Calculated properties

r²SCAN+rVV10//rev-vdW-DF2 gives the reaction acac* + H2O* → Hacac* + OH* on Ru(0001) (Hacac: acetylacetone (enol), acac: acetylacetonate) (remark: not checked against measurements) a reaction energy (each species adsorbed separately) of 0.05 eV.

rev-vdW-DF2 predicts that the surface reaction cyclo[C(CH2CH3)(O)CHCHCHCH](ads) → EtCp(ads) + O(ads) on Co(0001) (remark: not checked against measurements) has a reaction energy (each species adsorbed separately) of -1.04 eV.

r²SCAN+rVV10//rev-vdW-DF2 gives the reaction MoCp(CO)3* → MoCp(CO)2* + CO* on Mo(110) (remark: this method puts whole depositions too far uphill) a reaction energy (each species adsorbed separately) of 0.05 eV.

optB88-vdW//rev-vdW-DF2 gives the reaction SiHF3* → SiHF2* + F* on W(110) (remark: not checked against measurements) a reaction energy (each species adsorbed separately) of -1.09 eV.

rev-vdW-DF2//r²SCAN+rVV10 predicts that the reaction O-[C4H12NSi]* + RuCp2 → O-Ru(C5H5)* + [C4H12NSi]C5H5 (RuCp2 = bis(cyclopentadienyl)ruthenium) at a full inhibitor layer of bis(dimethylamino)dimethylsilane (bound by SiMe2(NMe2)2 + H* → SiC4H12N* + C2H7N; 2.1 per nm²), less one molecule per cell, on amorphous SiO2 film surface with an areal OH density of 4.1/nm² (A = 1.45 nm² per cell) (remark: not checked against measurements; one patch of a glass that a learned potential made; the reference layer relaxed to a lower form; the slab has a lower form) has a reaction energy (from the separated reactants to the adsorbed products) of 2.39 eV and a reaction energy (from the separated reactants to the separated products) of 3.54 eV.

r²SCAN+rVV10//rev-vdW-DF2 predicts that the reaction N2H4* → NH2NH* + H* on N-terminated ε-TaN(10-11) (remark: not checked against measurements) has a reaction energy (each species adsorbed separately) of -1.53 eV.

r²SCAN+rVV10//rev-vdW-DF2 gives O2(ads) → 2 O(ads) on Rh(111) covered with 2.0 CH2CHCH2 nm⁻² (in-plane cell area 1.01 nm²) (remark: not checked against measurements; the slab's lower magnetic state isn't used) a reaction energy (each species adsorbed separately) of -2.87 eV.

RPBE//rev-vdW-DF2 predicts that the reaction cyclo[CH2CH2CH2CHCH2CH2CHCH]* → cod* + H* on Si-terminated IrSi(011) (axes b < a < c) (cod: 1,5-cyclooctadiene) (remark: not checked against measurements) has a reaction energy (each species adsorbed separately) of 0.63 eV.

optB88-vdW//rev-vdW-DF2 gives the H-transfer step from adsorbed CH3C(CH2)NH2 to the Cu(111) surface, CH3C(CH2)NH2* → CH2C(CH2)NH2* + H* (remark: not checked against measurements) a reaction energy (each species adsorbed separately) of 0.46 eV.

rev-vdW-DF2 gives the reaction Al(acac)(CH3)2* → Al(CH3)2* + acac* on Al-terminated θ-CuAl2(001) (acac: acetylacetonate) (remark: this method puts whole depositions too far uphill; the surface itself rearranges) a reaction energy (each species adsorbed separately) of 0.60 eV.

RPBE//rev-vdW-DF2 predicts that CH3C* → CH3* + C* on Si-terminated NiSi2(111) (remark: not checked against measurements) has a reaction energy (each species adsorbed separately) of 0.33 eV.

r²SCAN+rVV10//rev-vdW-DF2 predicts that the reaction Ti(N(CH3)2)Cl* → TiCl* + N(CH3)2* on Si-terminated C49-TiSi2(021) (axes a < c < b) (remark: this method puts whole depositions too far uphill) has a reaction energy (each species adsorbed separately) of -0.21 eV.

r²SCAN+rVV10 predicts that the ligand transfer F* + BBr3 → Br* + BFBr2, which hands Br to a top Al atom (originally bonded to 3 O and 3 F) on fluorinated α-Al2O3 (0001) surface with an F coverage of 15.3 nm⁻² (surface area of 1.37 nm² per cell) (remark: not checked against measurements; a surface atom is also pulled from its site) has a reaction energy (from the separated reactants to the adsorbed products, before desorption) of 1.71 eV.

HSE06-D3(BJ)//r²SCAN+rVV10 predicts that the reaction Hf(NMe2)4 → Hf(NMe2)3* + NMe2* (Hf(NMe2)4 = tetrakis(dimethylamido)hafnium) at a full inhibitor layer of acetic acid (bound by AcOH + OH* → C2H3O2* + H2O; 4.1 per nm²), less one molecule per cell, on model native oxide of Mo: a-MoO3, 4.1 OH nm⁻² (A = 1.46 nm² per cell) (remark: not checked against measurements; a structure isn't fully relaxed; one patch of a glass that a learned potential made; other bonds change too; the reference layer relaxed to a lower form) has a reaction energy (from the separated reactants to the adsorbed products) of -1.97 eV.

HSE06-D3(BJ)//r²SCAN+rVV10 with a ωB97M-V cluster correction predicts that the reaction SiH2CH3* + H* → SiH2* + CH4(g) (elimination from an adsorbed fragment; the group's CH3 leaves with the other site's H) at two bonded surface atoms (Si-SiH2CH3 and Si-H) on otherwise passivated Si(110):H surface (in-plane supercell area of 1.25 nm²) (remark: not checked against measurements; the path's product lies well above the lowest) has a reaction energy (to the adsorbed products, before desorption) of 2.47 eV.

rev-vdW-DF2//r²SCAN+rVV10 gives the reaction Ge-H* + SiH2Cl2 → Ge-Cl* + SiH3Cl on H-terminated Si0.5Ge0.5(100)-(2×1) (one H per dimer atom) (A = 1.22 nm² per cell) (remark: not checked against measurements; one random arrangement of the alloy) a reaction energy (from the separated reactants to the adsorbed products) of -0.14 eV, a reaction energy (from the separated reactants to the separated products) of 0.10 eV and a desorption energy of the gaseous product of 0.24 eV.

rev-vdW-DF2 on r²SCAN+rVV10 geometries gives the reaction Hf-O + H2O → Hf-OH + H-O of one molecule with one Hf-O bond in non-crystalline HfO2 (mean of representative bonds, n = 3) (remark: the same calculation in r2SCAN+rVV10 missed its lab check on reaction energies; a learned potential made the glass; the search is unsure in glasses with a metal; many such bonds gave no path; at some sites the attacked bond doesn't fully break; the search may have missed a lower form; at some sites it includes a lasting rearrangement of the glass) a reaction energy (from the free gas and the empty glass, negative if favourable) of 0.82 eV.

r²SCAN+rVV10//rev-vdW-DF2 predicts that the splitting of surface-bound Si2H6 into 2 surface-bound SiH3 fragments on silicon-terminated NbSi2(10-12) (remark: not checked against measurements) has a reaction energy (each species adsorbed separately) of -1.08 eV.

r²SCAN+rVV10//rev-vdW-DF2 gives the bond-breaking step that turns adsorbed SiHF2 into adsorbed SiHF plus fluorine adatom on Ni/Si-terminated NiSi(111) (remark: not checked against measurements) a reaction energy (each species adsorbed separately) of -0.48 eV.

rev-vdW-DF2 gives the reaction Al(N(CH3)2)(CH3)2* → Al(CH3)2* + N(CH3)2* on Al-terminated Al3Ta(110) (remark: this method puts whole depositions too far uphill) a reaction energy (each species adsorbed separately) of 0.40 eV.

r²SCAN+rVV10//rev-vdW-DF2 gives the reaction Al(C2H5)2(Cp)* → Al(C2H5)2* + (Cp)* on Al/Ir-terminated IrAl(110) (remark: this method puts whole depositions too far uphill) a reaction energy (each species adsorbed separately) of 0.35 eV.

rev-vdW-DF2 predicts that the reaction MoO2Cl2* → MoOCl2* + O* on Si-terminated Mo3Si(110) (remark: this method puts whole depositions too far uphill) has a reaction energy (each species adsorbed separately) of 0.03 eV.

r²SCAN+rVV10 gives the etch step *Ti + *OH + HF(g) + NH3(g) → *Ti-F + H2O(g) + NH3(g) (HF turning OH into H2O, with NH3 as the proton's relay) on hydroxylated anatase TiO2(001) with 4.7 terminal OH/nm² (surface area of 1.28 nm² per cell) (remark: not checked against measurements) a reaction energy (from the separated reactants to the separated products) of -0.39 eV and a reaction energy (from the separated reactants to the separated products, at the best site found) of -0.47 eV.

rev-vdW-DF2 predicts that cyclo[C(CH2CH3)(SiCl3)CHCHCHCH]* to cyclo[C(CH2CH3)(SiCl2)CHCHCHCH]* + Cl* over Ni-terminated δ-Ni2Si(100) (axes b < a < c) (remark: not checked against measurements) has a reaction energy (each species adsorbed separately) of -1.30 eV.